Within ωB97X-D3(BJ), the abstraction reaction Nb(CH3)3Cl2 + SiCl3 → Nb(CH3)3Cl + SiCl4 in the gas phase is found to have a Hirshfeld partial charge on the Nb atom of the first product of 0.73 e, a Si–Cl internuclear separation for the new bond in the second-listed product of 2.02 Å, a Mayer bond index for the Si-Cl bond formed in the second product of 1.25 and a Hirshfeld atomic charge of Si in the second reaction product of 0.34 e.